| formula | case | method | remark | segregation energy from a substitutional site in bulk WSi2 (negative if bound) [eV] |
|---|---|---|---|---|
| B substituting for Si at the (211) twin boundary in C11b WSi2 | substituting on the most compressed Si site, one solute atom per 0.85 nm² | DFT (r2SCAN) | not checked against measurements | -1.15 |